First-principles data

Calculations on Ti2CN (P3m1) with WC (remark: doubtful: it includes the strain energy of another functional's geometry) yield an energy relative to the P-3m1 order with 33% unlike pairs of 7.038 meV/atom.
With MACE-MPA-0+D3(BJ) (machine-learned potential), we obtain for Sn3S2Se4 (P-3m1) (ordering with P-3m1 symmetry, 17% of pairs unlike) an energy relative to the P-3m1 order with 33% unlike pairs of -5.677 meV/atom.
Calculations on Al3SbAs2 (P-3m1) (ordering with P-3m1 symmetry, 17% of pairs unlike) with SevenNet-0 (machine-learned potential) yield an energy relative to the P-3m1 order with 33% unlike pairs of 3.236 meV/atom.
With WC, we obtain for BaSn2Te3 (barium tin telluride) (P-3m1) (ordering with P-3m1 symmetry, 17% of pairs unlike) (remark: doubtful: it includes the strain energy of another functional's geometry) an energy relative to the P-3m1 order with 33% unlike pairs of -12.74 meV/atom.
Calculations on Fr2KI3 (francium potassium iodide) (P-3m1) (ordering with P3m1 symmetry, 17% of pairs unlike) with CAM-B3LYP (remark: doubtful: it includes the strain energy of another functional's geometry) yield an energy relative to the P-3m1 order with 33% unlike pairs of 0.148 meV/atom.
Calculations on Sn3SeTe2 (P-3m1) (ordering with P-3m1 symmetry, 17% of pairs unlike) with LDA (remark: doubtful: it includes the strain energy of another functional's geometry) yield an energy relative to the P-3m1 order with 33% unlike pairs of 1.223 meV/atom.
With r2SCAN0, we obtain for Ba3OS2 (P-3m1) (P-3m1 order with 17% unlike pairs) (remark: doubtful: it includes the strain energy of another functional's geometry) an energy relative to the P-3m1 order with 33% unlike pairs of -1.517 meV/atom.
With MACE-MPA-0 (machine-learned potential), we obtain for Pb3S2Te (P-3m1) (ordering with P-3m1 symmetry, 17% of pairs unlike) an energy relative to the P-3m1 order with 33% unlike pairs of 2.744 meV/atom.
Calculations on Y3As2Bi (P-3m1) (P-3m1 order with 17% unlike pairs) with LDA (remark: doubtful: it includes the strain energy of another functional's geometry) yield an energy relative to the P-3m1 order with 33% unlike pairs of -0.925 meV/atom.
With LDA, we obtain for Sr2MgTe3 (strontium magnesium telluride) (P-3m1) (ordering with P3m1 symmetry, 33% of pairs unlike) (remark: doubtful: it includes the strain energy of another functional's geometry) an energy relative to the P-3m1 order with 33% unlike pairs of -0.010 meV/atom.